Simulation summary

Calculations on atomic S on the Mo/Si-terminated tetragonal MoSi2(110) surface (sulfur in the energetically favored site, area density 1.9 nm⁻²) with rev-vdW-DF2 yield a height of S above the clean surface's top atoms of 1.66 Å, a distance from S to the nearest Si of 2.24 Å and a Bader charge of S of -1.10 e.